First-principles data

Q: What does transition-state theory on rev-vdW-DF2//r2SCAN+rVV10 give for the reaction [C4H12NSi]* + Ru(tmm)(CO)3 → [C4H12NSi]Ru(tmm)(CO)2* + CO (Ru(tmm)(CO)3 = tricarbonyl(trimethylenemethane)ruthenium) at a full inhibitor layer of bis(dimethylamino)dimethylsilane (bound by SiMe2(NMe2)2 + H* → SiC4H12N* + C2H7N; 0.7 per nm²) on model SiOCH: methylated a-SiO₂, 2.8 Si-CH₃ nm⁻², 1.4 OH nm⁻² (1.45 nm² periodic slab, gas held at 10 Pa) (remark: not checked against measurements; one patch of a glass that a learned potential made; the slab may have a lower form; with estimated vibrations)?
A: The Ea,des of the gaseous product at 250 °C (Arrhenius) is 0.13 eV and the log10 k in s⁻¹ for the product desorption step at 250 °C is 12.7.